First-principles data

| Compound | Symmetry | System | Theory | Remark | Surface energy [J/m2] | experiment |
|---|---|---|---|---|---|---|
| ScNiP | No. 62 | (001) facet, 10.5 Å film | r²SCAN | - | 2.06 | - |
| MgMnBi2S4Cl2 | No. 12 | (010) facet, 5.7 Å film | HSE | not the ground state | 0.61 | - |
| Fe2CoNi3 | No. 164 | (11-20) facet, 4.9 Å film | r²SCAN | - | 2.37 | - |
| Nb2VC2 | No. 12 | (001) facet, 16.5 Å film | GGA-PBEsol | - | 2.87 | - |
| U2SbAsSe2 | No. 11 | (010) facet, 6.0 Å film | GGA-PBEsol | - | 1.13 | - |
| Ba2Ir3O8 | No. 12 | (110) facet, 11.1 Å film | SG4 | doubtful: it includes the strain energy of another functional's geometry | 0.77 | - |
| Ba2AuP | No. 160 | (11-20) facet, 4.6 Å film | HISS+SOC | doubtful: it includes the strain energy of another functional's geometry | 0.50 | - |
| Pt8In | No. 139 | (001) facet, 3.9 Å film | HSE | doubtful: it includes the strain energy of another functional's geometry | 1.93 | - |
| AgInZrTe3 | No. 11 | (010) facet, 10.2 Å film | r²SCAN | - | 0.36 | - |
| SrRhNiSb2 | No. 129 | (100) facet, 6.7 Å film | MACE-MPA-0 (machine-learned potential) | - | 0.73 | - |
| BaLaPd2Ga2 | No. 164 | (11-20) facet, 4.5 Å film | BEEF-vdW | doubtful: it includes the strain energy of another functional's geometry | 0.78 | - |
| In6GaSn2 | No. 12 | (001) facet, 10.1 Å film | r²SCAN | - | 0.37 | - |
| GaNbO4 | P2/c | (010) surface, 11.1 Å film | r²SCAN | - | 1.23 | - |
| MgLaPd2 | R-3m | (10-10) surface, 7.8 Å film | HISS | doubtful: it includes the strain energy of another functional's geometry | 1.08 | - |
| MgPbSe2 | No. 160 | (11-20) facet, 12.0 Å film | HSE | - | 0.29 | - |
| HfAg3 | No. 129 | (100) facet, 9.6 Å film | SG4 | doubtful: it includes the strain energy of another functional's geometry | 1.56 | - |
| Ta2Al | No. 140 | (101) facet, 5.9 Å film | EAM (force field) | - | 1.55 | - |
| ZnIn5Ga4 | No. 12 | (100) facet, 8.4 Å film | PET-OMat-S (machine-learned potential) | - | 0.30 | - |
| ZnSe | R3m | (11-20) surface, 8.0 Å film | HISS | doubtful: it includes the strain energy of another functional's geometry | 0.39 | ZnSe (F-43m): surface energy 0.6 J/m² ((110) face, fracture energy, fracture experiments) |
| Ag2CuAl4 | No. 44 | (110) facet, 11.3 Å film | GGA-PBEsol | - | 0.83 | - |
| HfZrAsP | P-6m2 | (11-20) surface, 9.2 Å film | HSE | doubtful: it includes the strain energy of another functional's geometry | 1.78 | - |
| NiAgCu2 | No. 139 | (100) facet, 9.3 Å film | HISS | doubtful: it includes the strain energy of another functional's geometry | 1.34 | - |
| Mg8Au3Sn2 | No. 65 | (110) facet, 7.6 Å film | GGA-PBEsol | - | 0.66 | - |
| PdCu3 | No. 139 | (100) facet, 7.4 Å film | PET-OMat-S (machine-learned potential) | - | 1.57 | - |